When neutral O in an interstitial position (O_i) in Ag2GeSn3Te6 in P-1 (36 atoms/cell) is calculated with vdW-DF-cx, the density of states within about 0.4 eV of the Fermi energy is 0.352 states/eV per atom.

We ran TPSS on 4H-BaRuO3 in P63/mmc and found that its density of states within about 0.4 eV of the Fermi energy is 0.614 states/eV per atom.

When a neutral Zn-on-Al antisite in Mg3ZnAl3Ge2 in P31m (27-atom cell) is calculated with DFT (LDA), the density of states within about 0.4 eV of the Fermi energy is 0.274 states/eV per atom.

We ran DFT (r2SCAN) on intermetallic LaAg2Zn in R-3m and found that its density of states within about 0.4 eV of the Fermi energy is 0.650 states/eV per atom.

We ran optB88-vdW on Sr2RuGa3 in P63/mmc and found that its density of states within about 0.4 eV of the Fermi energy is 0.595 states/eV per atom.

We ran HISS on a Pt atom occupying a Ge lattice site (Pt_Ge) in manganese germanide (Mn3Ge) in Pm-3m (1 out of 8) and found that its density of states within about 0.4 eV of the Fermi energy is 0.427 states/eV per atom, its near-EF spin polarization is -30.65 %, its total magnetic moment per cell is 84.09 μB and its maximum spin magnetic moment on a single atom is 3.666 μB.

When Y3As2Bi in P-3m1 is calculated with DFT (r2SCAN), the density of states within about 0.4 eV of the Fermi energy is 0.164 states/eV per atom.

When barium aluminum germanide (Ba2Al7Ge) in P-4m2 is calculated with DFT (r2SCAN), the density of states within about 0.4 eV of the Fermi energy is 0.261 states/eV per atom.

We ran N12 on a Mo atom occupying a Ti lattice site (Mo_Ti) (site 2 of 2) in D024 Pd3Ti (1 out of 12) and found that its density of states within about 0.4 eV of the Fermi energy is 0.724 states/eV per atom.

We ran TM on a neutral Te-on-W antisite (Te_W) (site 1 of 4) in S9TaTeW4 in R3m (45 atoms/cell) and found that its density of states within about 0.4 eV of the Fermi energy is 0.213 states/eV per atom.

We ran hybrid DFT (HSE06) on Pu2Pt in Pnma and found that its density of states within about 0.4 eV of the Fermi energy is 0.735 states/eV per atom, its near-EF spin polarization is 35.61 % and its maximum spin magnetic moment on a single atom is 5.028 μB.

We ran MS-B86bl on a neutral vacant Ba site (Va_Ba) (site 1 of 2) in barium iron indium oxide (Ba3Fe2InO9) in P-3m1 (30 atoms/cell) and found that its density of states within about 0.4 eV of the Fermi energy is 0.218 states/eV per atom, its near-EF spin polarization is -21.93 %, its total magnetic moment per cell is 14.29 μB and its maximum spin magnetic moment on a single atom is 2.897 μB.